DFT results

hydroxylated hexagonal La2O3(0001), with 10.0 OH per nm², reaction O-H* + Hf(NMe2)4 → O-Hf(NMe2)3* + HNMe2 (Hf(NMe2)4 = tetrakis(dimethylamido)hafnium), 1.20 nm² cell by rev-vdW-DF2//r2SCAN+rVV10 (remark: not checked against measurements; other bonds change too; the slab has a lower form; the surface has many forms, and lower ones may exist) → reaction energy (from the separated reactants to the adsorbed products) -1.90 eV, reaction energy (from the separated reactants to the separated products) -1.71 eV, desorption energy of the gaseous product 0.19 eV
OH-terminated amorphous HfO₂ (6.7 OH nm⁻²), reaction C6H5FN* + H* → FC6H4NH2 at a full inhibitor layer of FC6H4NH2 (bound by FC6H4NH2 + OH* → C6H5NF* + H2O; 3.3 per nm²), surface cell area 1.19 nm² by transition-state theory on rev-vdW-DF2//r2SCAN+rVV10 (remark: r2SCAN+rVV10 missed its lab check on layers' densities and losses; one patch of a glass that a learned potential made; with estimated vibrations) → log10 of the rate constant of the forward reaction in s⁻¹ (250 °C) 4.1
clean Rh(111), reaction MoCl5 → MoCl4* + Cl* at a full inhibitor layer of butanethiol (bound by BuSH → C4H9S* + ½ H2; 7.0 per nm²), less one molecule per cell,, surface cell area 0.99 nm², p = 10 Pa by transition-state theory on rev-vdW-DF2//r2SCAN+rVV10 (remark: not checked against measurements; an inhibitor lifts off the surface, over an unknown barrier; each molecule is taken to wait as the bound ion; from a constrained structure, not a true saddle; includes a rearrangement of the surface; its electronic state is in doubt; r2SCAN+rVV10's magnetism here may be an artefact; the adsorbed precursor is ionized, so this holds only at about one per cell; the inhibitors move aside, over an unknown barrier; the reference layer relaxed to a lower form; the top may be a constrained point on the way into the layer; with estimated vibrations) → log10 of the net rate per site in s⁻¹, ignoring competing reactions (250 °C) -26.3, log10 of the net rate per site in s⁻¹, ignoring competing reactions (400 °C) -20.6, log10 of the net rate per site in s⁻¹, ignoring competing reactions (550 °C) -17.0
clean TiN(100), reaction C2H5O* → C2H5* + O* at a full inhibitor layer of ethanol (bound by EtOH → C2H5O* + ½ H2; 6.7 per nm²), surface cell area 1.78 nm² by r2SCAN+rVV10 (remark: this method missed its lab check on layers' densities and losses; the products may lie far above their lowest places) → reaction energy (to the adsorbed products) 0.72 eV
bare Ru(0001), tricarbonyl(trimethylenemethane)ruthenium adsorbed on a full inhibitor layer of diethyl disulfide (bound by Et2S2 → 2 C2H5S*; 2.5 per nm²), 1.57 nm² cell, gas at 10 Pa by transition-state theory on r2SCAN+rVV10 (remark: not checked against measurements; with estimated vibrations) → log10 of the equilibrium fractional coverage by the intact molecule, ignoring reactions (250 °C) -10.5
methylated amorphous SiO2 (a model of SiOCH), with 2.8 Si-CH3 and 1.4 OH per nm², reaction [C7H18NO2Si]* + Ru(tmm)(CO)3 → [C7H18NO2Si]Ru(tmm)(CO)2* + CO (Ru(tmm)(CO)3 = tricarbonyl(trimethylenemethane)ruthenium) at a full inhibitor layer of (3-aminopropyl)triethoxysilane (bound by APTES + H* → SiC7H18NO2* + C2H6O; 0.7 per nm²), 1.45 nm² cell, gas at 10 Pa by transition-state theory on HSE06-D3(BJ)//r2SCAN+rVV10 (remark: not checked against measurements; an unconfirmed saddle; one patch of a glass that a learned potential made; the slab may have a lower form; with estimated vibrations) → log10 of the net rate per site in s⁻¹, ignoring competing reactions (150 °C) -16.1, log10 of the net rate per site in s⁻¹, ignoring competing reactions (250 °C) -13.2, log10 of the net rate per site in s⁻¹, ignoring competing reactions (350 °C) -11.1
bare Cu(111), HfCl4 adsorbed on a full inhibitor layer of benzoic acid (bound by PhCOOH → C7H5O2* + ½ H2; 5.4 per nm²), 1.48 nm² cell, gas at 10 Pa by transition-state theory on optB88-vdW//r2SCAN+rVV10 (remark: not checked against measurements; with estimated vibrations) → log10 of the equilibrium fractional coverage by the intact molecule, ignoring reactions (250 °C) -8.6
hydroxylated wurtzite ZnO(0001), with 5.6 bridging OH per nm², reaction O-H* + HfCp(NMe2)3 → O-Hf(C5H5)(NMe2)2* + HNMe2 (HfCp(NMe2)3 = (cyclopentadienyl)tris(dimethylamido)hafnium), 1.08 nm² cell, gas at 10 Pa by transition-state theory on r2SCAN+rVV10 (remark: this method missed its lab check on sticking probabilities; a lower path may exist; a lower, reacted state exists; other bonds change too; the polar slab has an unscreened field) → log10 of the reverse rate constant in s⁻¹ (250 °C) 8.7, log10 of the reaction probability per collision (250 °C) 0.0
bare W(110), reaction MoO2Br2 → MoO2Br2* (between the inhibitors) at a full inhibitor layer of butanethiol (bound by BuSH → C4H9S* + ½ H2; 6.1 per nm²), less one molecule per cell,, 1.48 nm² cell, gas at 10 Pa by transition-state theory on optB88-vdW//r2SCAN+rVV10 (remark: not checked against measurements; from a constrained structure, not a true saddle; the adsorbed precursor is ionized, so this holds only at about one per cell; the inhibitors move aside, over an unknown barrier; the reference layer relaxed to a lower form; the top may be a constrained point on the way into the layer; with estimated vibrations) → log10 of the rate constant of the reaction from the adsorbed state in s⁻¹ (400 °C) 6.6
Ge(100)-(2×1) with H-Ge-Ge-H dimers versus OH-terminated amorphous SiO₂ (4.1 groups/nm²), initial uptake of (tert-butyl)phosphine with no inhibitor, precursor partial pressure 10 Pa by transition-state theory on optB88-vdW//r2SCAN+rVV10 (no better than guessing on published processes) (remark: r2SCAN+rVV10 missed its lab check on sticking probabilities; first steps on ideal surfaces, not a film's selectivity; one patch of a glass that a learned potential made; the limits are for a further step that takes 1 s or no time; the slab has a lower form; this approach missed its lab check on selectivity; uptake on SiO2 may be too low) → lower limit of log10 of the uptake rate on H-terminated Ge over that on SiO2 (400 °C) 3.0, lower limit of log10 of the uptake rate on H-terminated Ge over that on SiO2 (500 °C) 2.7, lower limit of log10 of the uptake rate on H-terminated Ge over that on SiO2 (600 °C) 3.5, upper limit of log10 of the uptake rate on H-terminated Ge over that on SiO2 (400 °C) 10.0, upper limit of log10 of the uptake rate on H-terminated Ge over that on SiO2 (500 °C) 8.9, upper limit of log10 of the uptake rate on H-terminated Ge over that on SiO2 (600 °C) 8.0
amorphous Al2O3 with 7.2 OH per nm², reaction MoCl5 → MoCl4* + Cl* at a full inhibitor layer of (dimethylamino)dimethyl(3,3,3-trifluoropropyl)silane (bound by SiMe2(C2H4CF3)(NMe2) + H* → SiC5H10F3* + C2H7N; 1.8 per nm²), 1.11 nm² cell by optB88-vdW//r2SCAN+rVV10 (remark: not checked against measurements; an unconfirmed saddle; one patch of a glass that a learned potential made; other bonds change too; the slab has a lower form) → transition-state energy (relative to the separated reactants) 0.01 eV, activation barrier (from the adsorbed state) 0.88 eV, shift of the transition-state energy by the inhibitor (inhibited less uninhibited surface, each at its best site) 1.59 eV
dimerized Si(100)-(2×1) slab bearing one OH per dimer along one side of the row and one H per dimer along the other, reaction O-H* + Hf(MeCp)2Me(OMe) → O-Hf(MeCp)2Me* + MeOH (Hf(MeCp)2Me(OMe) = methoxo(methyl)bis(methylcyclopentadienyl)hafnium), surface cell area 1.18 nm² by r2SCAN+rVV10 → H-O distance at the transition state (a bond that the reaction forms) 1.26 Å, Hf-O distance at the transition state (a bond that the reaction forms) 2.28 Å, O-H distance at the transition state (a bond that the reaction breaks) 1.13 Å, Hf-O distance at the transition state (a bond that the reaction breaks) 2.32 Å, lower bound on the transition state's imaginary frequency 270 cm-1, zero-point correction to the transition-state energy (relative to the separated reactants) 0.02 eV